First-principles data

DFT-PBEsol predicts that trigonal Ca1 I6 K1 Sb1 (112̄0) in P312, #149 (11.8 Å thick film) has an ionization potential (IP) of 6.2 eV.
r2SCAN+D3(BJ) gives a 2D sheet of orthorhombic S1 Se1 Zr1 in Pmn2₁, #31 (3-layer-thick film) (remark: doubtful) an ionization potential (IP) of 6.2 eV.
HISS predicts that the (100) surface of tetragonal CaWO₄ (calcium tungsten oxide) in I4₁/amd, #141 (3.7 Å thick film) has an ionization potential (IP) of 9.2 eV.
DFT-HSE06 gives the (11-20) surface of AuCuGa2O4 in P-6m2 (4.5 Å film) an ionization potential (IP) of 5.3 eV.
DFT-r2SCAN predicts that tetragonal As4 Si1 Sn1 Zn2 (100) in I4̄2m, #121 (11.4 Å thick film) has an ionization potential (IP) of 5.4 eV.
DFT-PBEsol predicts that tetragonal As2 Si1 Sr1 (110) in I4̄2d, #122 (12.6 Å thick film) has an ionization potential (IP) of 4.1 eV.
rVV10 predicts that a 2D sheet of CdCl2-type nickel dioxide (1-layer) has an ionization potential (IP) of 8.3 eV.
HSE12+SOC predicts that rhombohedral Ge5 S2 Se2 Te1 (112̄0) in R3m, #160 (7.8 Å thick film) has an ionization potential (IP) of 5.3 eV.
rev-vdW-DF2 gives a 2D sheet of trigonal Pt1 S1 Se1 in P3̄m1, #164 (4-layer-thick film) an ionization potential (IP) of 4.6 eV.
DFT-PBEsol gives the (001) surface of monoclinic Ca₂SiO₄ (C2S) in C2/c, #15 (11.9 Å thick film) an ionization potential (IP) of 6.6 eV.
DFT (LDA) gives rhombohedral Al5 As2 P2 Sb1 (112̄0) in R3m, #160 (6.0 Å thick film) an ionization potential (IP) of 5.2 eV.
DFT (LDA) gives tetragonal Ag1 Cl2 Cs1 (100) in P4/nmm, #129 (5.0 Å thick film) an ionization potential (IP) of 5.9 eV.
DFT-r2SCAN gives orthorhombic Cs1 Hg2 In1 Se4 (100) in I222, #23 (13.7 Å thick film) an ionization potential (IP) of 5.5 eV.
DFT-HSE06 predicts that tetragonal Ag2 Mg1 Si1 Te4 (100) in I4̄2m, #121 (12.6 Å thick film) has an ionization potential (IP) of 6.0 eV.
DFT-HSE06 predicts that the (010) surface of GaAlB2P4 in Cm (5.2 Å film) has an ionization potential (IP) of 5.8 eV.
DFT-r2SCAN predicts that the (101) surface of AgBiOSe in P4/nmm (11.0 Å film) has an ionization potential (IP) of 5.1 eV.
r2SCAN+rVV10 predicts that the (010) surface of Sr3As2 in Immm (6.0 Å film) has an ionization potential (IP) of 3.0 eV.
DFT-HSE06 gives monoclinic Ba1 O3 Pd1 (100) in C2/m, #12 (4.9 Å thick film) an ionization potential (IP) of 4.5 eV.
DFT-HSE06 gives hexagonal C1 Sc1 Se1 Y1 (112̄0) in P6₃mc, #186 (3.6 Å thick film) (remark: doubtful: this k-mesh is coarse for a metal) an ionization potential (IP) of 4.3 eV.
DFT-HSE06 predicts that chalcopyrite MgSnSb₂ (110) (9.2 Å thick film) has an ionization potential (IP) of 5.2 eV.
DFT-PBEsol predicts that rhombohedral Fe1 La2 O6 Pd1 (112̄0) in R3̄, #148 (11.3 Å thick film) (remark: not the ground state) has an ionization potential (IP) of 5.0 eV.
SOGGA predicts that trigonal Ga4 N1 P2 Sb1 (112̄0) in P3m1, #156 (7.6 Å thick film) has an ionization potential (IP) of 4.9 eV.
DFT-HSE06 predicts that hexagonal Li1 P1 Sr1 (112̄0) in P6₃/mmc, #194 (8.7 Å thick film) has an ionization potential (IP) of 3.6 eV.
HISS gives tetragonal K2 Na1 Nb1 Se4 (100) in I4̄2m, #121 (15.9 Å thick film) (remark: doubtful: the cells may differ in a second way, such as a distortion that only some of them made, so their differences needn't come from the stated change) an ionization potential (IP) of 6.5 eV.
WC predicts that the (11-20) surface of AlGaN2 in P3m1 (4.7 Å film) has an ionization potential (IP) of 5.4 eV.
DFT-r2SCAN predicts that a (110) thin film of Cl3 Fr1 Tl1 (roughly 8 Å in thickness, outermost Cl sites occupied by I) has an ionization potential (IP) of 5.6 eV.
DFT-PBEsol gives orthorhombic Ba1 Mg2 S3 (010) in Immm, #71 (7.7 Å thick film) an ionization potential (IP) of 4.4 eV.
DFT-HSE06 gives monoclinic Al1 Bi1 Te3 (010) in P2₁/m, #11 (4.1 Å thick film) an ionization potential (IP) of 5.9 eV.
DFT (LDA) gives monoclinic Ga2 S2 Te1 (010) in Cc, #9 (10.4 Å thick film) an ionization potential (IP) of 5.4 eV.
r2SCAN+rVV10 gives the (110) surface of tetragonal ZrGeO₄ (zirconium germanate) in I4₁/amd, #141 (11.9 Å thick film) an ionization potential (IP) of 8.1 eV.
HISS gives monoclinic Ag1 Ba1 Bi1 Se3 (010) in P2₁/m, #11 (8.5 Å thick film) an ionization potential (IP) of 5.6 eV.
DFT-PBEsol gives the (112̄0) surface of rhombohedral Sc₂Te₃ (scandium(III) telluride) in R3̄, #148 (10.6 Å thick film) an ionization potential (IP) of 5.4 eV.